[r2SCAN] ilmenite CdSnO3 (R-3), at 600 K: median mean free path of heat carriers = 32 nm, median speed of heat-carrying phonons = 2.8 km s⁻¹, thermal-conductivity-weighted median phonon lifetime = 9.3 ps
[r2SCAN] half-Heusler ZrCoSb: √⟨u²⟩ per Cartesian component for Zr at 0 K = 0.034 Å, √⟨u²⟩ per Cartesian component for Co at 0 K = 0.038 Å, √⟨u²⟩ per Cartesian component for Sb at 0 K = 0.032 Å
[r2SCAN] NiRhAs (#129): room-temperature resistivity = 14 micro-ohm cm
[r2SCAN+U+rVV10] NiSO4 (P21/m): vibrational Helmholtz free energy at 50 K = 92 meV/atom, vibrational Helmholtz free energy at 100 K = 91 meV/atom, vibrational Helmholtz free energy at 200 K = 83 meV/atom, vibrational Helmholtz free energy at 298 K = 70 meV/atom, vibrational Helmholtz free energy at 600 K = -4 meV/atom, vibrational Helmholtz free energy at 1000 K = -152 meV/atom
[r2SCAN] GdOCl (P4/nmm), at 300 K: κ_lat (a axis) = 7.3 W/(m·K), b-axis lattice thermal conductivity = 7.3 W/(m·K), κ_L,c = 1.5 W/(m·K)
[r2SCAN+rVV10] AsP3 (Cm), at 300 K: intragranular κ_lat along the a axis (grain size 100 nm) = 4.8 W/(m·K), κ_L ∥ b (within one 100 nm grain) = 26 W/(m·K), lattice thermal conductivity along the c axis within a single 100 nm grain = 14 W/(m·K)
[r2SCAN+rVV10] YPSe₂S₂ (#2), T/K = 600: cubic anharmonic force as a percentage of the harmonic force at classical thermal displacements = 24, percentage of the inverse lifetime of heat-carrying phonons due to four-phonon collisions = 13, percentage of κ_lat carried by phonon coherences = 14
[HSE06] Ca4As2S (I-42d): optical permittivity ε_opt = 6.98, optical refractive index = 2.64, birefringence δ = 0.029, reflectance in the transparent region below the gap = 0.203, electronic polarisability = 27.3 Å³ per formula unit